Calculated properties

formula, symmetry, case, functional, remark, lattice thermal conductivity at 200 K [W/(m K)], lattice thermal conductivity at 400 K [W/(m K)], lattice thermal conductivity at 600 K [W/(m K)]
3C-SiC, F-43m, "Re substituting for Si, charge +1, 2 unpaired electrons, no free-carrier scattering, 1e20 defects/cm³", PBEsol (partly with r2SCAN force constants) + T-matrix and Boltzmann transport, the same calculation in r2SCAN missed its lab check on dopants that give free carriers; the defect's scattering is probably a little low; leaves out scattering by the defect's spin or reorientation, 190, 133, 101
zinc blende Ge0.5Si0.5, -, "Fe interstitial, ordered model, charge +1, 3 unpaired electrons, no free-carrier scattering, 1e20 defects/cm³", r2SCAN + T-matrix and Boltzmann transport, "this method missed its lab check on dopants that give free carriers; leaves out scattering by the defect's spin or reorientation; rough, as its electronic state depends on the k-points; the real, disordered material conducts heat much less well", 78.2, 44.6, 33.1